Calculated properties

At the r2SCAN+rVV10 level, rhombohedral CdAlSbS [R3m, no. 160] shows a density of 4.51 g/cm³, an energy above competing phases of 36 meV/atom and a cohesive energy of 3.29 eV/atom.

According to r2SCAN+rVV10, monoclinic PdSeO₃ [P2₁/m, no. 11] has a density of 5.16 g/cm³, an energy above competing phases of 5 meV/atom and a cohesive energy of 3.84 eV/atom.

According to PBEsol, cubic CaDyS₂ [Fd3̄m, no. 227] has a density of 5.27 g/cm³ and a states at Fermi level of 0.33 per eV per atom.

At the r²SCAN level, PbNb3S6 [P63/mcm] shows a density of 5.12 g/cm³, an energy above competing phases of -52 meV/atom, a cohesive energy of 5.22 eV/atom and a states at Fermi level of 0.30 per eV per atom.